Simulation summary

## Pt2Pd3Cu (P4/mmm)
r2SCAN meta-GGA results
volume per atom: 14.5 A^3/atom

## monoclinic ReBa2H7 (Cm), (001) plane strained biaxially by -1.6%
HSE06 hybrid DFT results
calculated minimum direct band gap: 2.690 eV

## monoclinic ZrHfCa2P4 (P2/m)
r2SCAN meta-GGA results
lowest optical phonon frequency at Γ (imaginary shown as negative): 88.60 cm-1

## CrB4 (Immm), -0.8% uniaxial strain along [100]
HSE06 hybrid DFT results
near-Fermi-level density of states (DOS, window half-width ≈ 0.2 eV): 0.061 states/eV per atom
E_strained − E_unstrained: 0.705 meV atom⁻¹
uniaxial stress σ (positive in tension): -4.072 GPa